Calculated properties

Calculations on a Zn atom (bonded to 4 O; 3.44 Å from the defect) at interstitial H (charge -1; as a hydroxyl; nearest metals Ga at 2.2 Å, Zn at 2.4 Å, Ga at 2.4 Å, In at 2.9 Å and Ga at 3.0 Å) in InGaZnO4 with an amorphous structure with r²SCAN (remark: such values missed their lab check; a learned potential made the glass; metals trap two of the electrons, and in HSE06 such forms are almost never as stable as charge +1; includes a lasting rearrangement of the glass) yield a ⁶⁷Zn NQCC (C_Q) of -18.9 MHz and a quadrupolar asymmetry of 0.82.